Within r2SCAN meta-GGA, NaWSbO6 in P2_1 is found to have a total magnetic moment per atom of 0.00 μB/atom.
Hg2GeO4 in Fddd was studied in r2SCAN+U, where its total magnetic moment per atom equals 0.00 μB/atom.
Ra3Bi2O6 in Cmcm was studied in r2SCAN meta-GGA, where its total magnetic moment per atom equals 0.00 μB/atom.
Within r2SCAN meta-GGA, Ca3CuSi5 in P-62m is found to have a total magnetic moment per atom of 0.00 μB/atom.
Within GGA-PBE, Yb2Be2Al2O7 in R-3m is found to have a total magnetic moment per atom of 0.00 μB/atom.
ThGeTe4 in Cmc2_1 was studied in r2SCAN+rVV10, where its total magnetic moment per atom equals 0.00 μB/atom.
Within r2SCAN+U+rVV10, CaMn4O8 in P-1 is found to have a total magnetic moment per atom of 0.00 μB/atom.
CsIrSe2 in R-3m was studied in r2SCAN+rVV10, where its total magnetic moment per atom equals 0.00 μB/atom.
Within r2SCAN meta-GGA, Li5Rh3O8 in R-3m is found to have a total magnetic moment per atom of 0.00 μB/atom.
MgCu2ZnAs2 in P4mm was studied in HSE06 hybrid DFT, where its total magnetic moment per atom equals 0.00 μB/atom.
Within r2SCAN meta-GGA, K2Nb3Tc3Se6 in P-6 is found to have a total magnetic moment per atom of 0.00 μB/atom.
Cs2MgBr4 in Pnma was studied in HSEsol, where its total magnetic moment per atom equals 0.00 μB/atom.